DFT results

[r2SCAN+rVV10] bare (110) face of tungsten, reaction Hf(NMe2)4 → Hf(NMe2)3* + NMe2* (Hf(NMe2)4 = tetrakis(dimethylamido)hafnium) at a full inhibitor layer of chlorotrimethylsilane (bound by SiMe3Cl → SiC3H9* + Cl*; 2.0 per nm²), 1.48 nm² cell (remark: not checked against measurements; from a constrained structure, not a true saddle; the inhibitors move aside, over an unknown barrier): transition-state energy (relative to the separated reactants) = -0.14 eV, activation barrier (from the adsorbed state) = 0.81 eV, shift of the transition-state energy by the inhibitor (inhibited less uninhibited surface, each at its best site) = 3.45 eV